Calculated properties

crystal; functional; remark; ionic part of the static dielectric constant
amorphous quaternary In-Ga-Sn-O oxide, In:Ga:Sn = 1:1:1 by atom count; DFT (r2SCAN); "a learned potential made the glass; not checked against measurements; sensitive to soft modes"; 10.0
amorphous In_1Zn_3O_x; DFT (r2SCAN); "a learned potential made the glass; sensitive to soft modes"; 9.3
amorphous quaternary In-Ga-Zn-O oxide, In:Ga:Zn = 5:1:3 by atom count; DFT (r2SCAN); "a learned potential made the glass; sensitive to soft modes"; 10.4
amorphous quaternary In-Ga-Mg-O oxide, In:Ga:Mg = 1:1:1 by atom count; DFT (r2SCAN); "a learned potential made the glass; not checked against measurements; sensitive to soft modes"; 8.7
amorphous Ga2O3; DFT (r2SCAN); "a learned potential made the glass; sensitive to soft modes"; 7.9
amorphous quaternary In-Ga-Zn-O oxide, In:Ga:Zn = 1:4:1 by atom count; DFT (r2SCAN); "a learned potential made the glass; sensitive to soft modes"; 8.5
amorphous In_5Si_1O_x; DFT (r2SCAN); "a learned potential made the glass; not checked against measurements; sensitive to soft modes"; 10.0
amorphous In_1Zn_5O_x; DFT (r2SCAN); "a learned potential made the glass; sensitive to soft modes"; 8.2
amorphous In-Ga-Zn oxide (In:Ga:Zn = 3:1:1); DFT (r2SCAN); "a learned potential made the glass; sensitive to soft modes"; 10.1
amorphous In-Ga-Zn oxide (In:Ga:Zn = 1:3:2); DFT (r2SCAN); "a learned potential made the glass; sensitive to soft modes"; 7.9